Simulation summary

C2H6MnO6P2 (P-1)
functional: r2SCAN+rVV10
band-gap shift per unit pressure: -42.5 meV/GPa
calculated slope of E$_{g}$ versus the natural logarithm of volume: 2.39 eV
calculated dE_g^dir/d ln V: 0.88 eV
log-log slope of magnetic moment versus volume: 0.00
bulk modulus (K): 56.1 GPa

barium calcium iron oxide BaCaFe$_{4}$O$_{8}$ (P$\bar{3}$1m)
functional: r2SCAN+U
band-gap shift per unit pressure: 2.3 meV/GPa
calculated slope of E$_{g}$ versus the natural logarithm of volume: -0.24 eV
calculated dE_g^dir/d ln V: -0.20 eV
log-log slope of magnetic moment versus volume: 0.11
bulk modulus (K): 102 GPa